According to r²SCAN, NbV2Mo (P4/mmm) has a real part of the dielectric constant at a wavelength of 633 nm of 1.1 and an ε″(633 nm) of 29.

At the r²SCAN level, Mn1 Ni1 Pd14 (P4/mmm, no. 123) shows a magnetic moment per atom of 0.62 μB/atom.

At the r2SCAN shifted to the HSE06 gap with spin–orbit coupling level, Bi1 Se6 Y3 (P2_1/m, no. 11) shows a b-axis refractive index at 589 nm of 3.57, a n(589 nm) at 46° from the a axis of 3.56 and a refractive index at 589 nm at 26° to the c axis of 3.83.

At the r2SCAN+rVV10 level, C8H14N6S2Zn (P-1) shows a minimum nitrogen–hydrogen bond distance d_min of 1.01 Å, a minimum carbon–hydrogen bond distance d_min of 1.09 Å, a minimum carbon–nitrogen bond distance d_min of 1.30 Å, a minimum carbon–sulfur bond distance d_min of 1.76 Å and a minimum zinc–nitrogen bond distance d_min of 2.07 Å.

According to r²SCAN, Au1 Cu1 Ge2 La1 (I-4m2, no. 119) has a Ge–Ge nearest-neighbor distance of 2.50 Å, a minimum gold–germanium bond distance d_min of 2.56 Å, a minimum copper–germanium bond distance d_min of 2.56 Å and a minimum lanthanum–germanium bond distance d_min of 3.30 Å.

According to r2SCAN+rVV10, Ce1 Na3 Np2 Se6 (C2/m, no. 12) has a magnetization of 0.32 T.

According to r2SCAN+rVV10, Cl1 Pt1 Te1 (P4_2/mmc, no. 131) has a calculated E_gap of 0.00 eV.

According to HSE06, CdFeSnO4 (Imma) has a maximum absolute local magnetic moment on Fe (atomic-sphere integration) of 3.48 Bohr magnetons.